Computed values

r2SCAN+rVV10 gives the reaction MoO2Cl2 → MoO2Cl* + Cl* at a full inhibitor layer of acetic acid (bound by AcOH + OH* → C2H3O2* + H2O; 5.7 per nm²) on wurtzite CoO(0001) with 5.7 bridging OH per nm² (a model of cobalt's native oxide) (1.40 nm² cell) (remark: not checked against measurements; other bonds change too) a ΔE_rxn (separated reactants → adsorbed products) of 0.16 eV.
transition-state theory on ωB97M-V//r2SCAN+rVV10 predicts that the reaction C5H7O2* + H* → Hacac at a full inhibitor layer of acetylacetone (enol) (bound by Hacac + OH* → C5H7O2* + H2O; 2.0 per nm²) on amorphous TiO2 with 4.1 OH per nm² (1.46 nm² cell) (remark: r2SCAN+rVV10 missed its lab check on layers' densities and losses; one patch of a glass that a learned potential made) has an Ea for desorption of the gaseous product (Arrhenius, 250 °C) of 1.60 eV and a log10(k_des/s⁻¹) of the gaseous product at 250 °C of 2.7.
HSE06 hybrid DFT gives a Fe interstitial (Fe_i) in 4H-SiC (4H phase, charge q = 0, 2 unpaired spins) (remark: from a small supercell, whose images affect the defect strongly) an on-site force constant of Fe along the softest direction of 12.5 eV/Å², an on-site IFC of Fe (intermediate axis) of 22.5 eV/Å² and an on-site force constant of Fe along the stiffest direction of 24.1 eV/Å².
B2GP-PLYP-D3(BJ)//ωB97X-D3(BJ) predicts that the gas-phase ion-pair formation e⁻ + MoCpMe(CO)3 → MoMe(CO)3⁺ + Cp⁻ + e⁻ (remark: not checked against measurements) has a thermodynamic threshold energy at 0 K of 9.95 eV.